Simulation summary

| formula | space group | theory | formation energy per atom [eV atom⁻¹] |
|---|---|---|---|
| V$_3$FeSi$_4$ | R3 | PBEsol | -0.52 |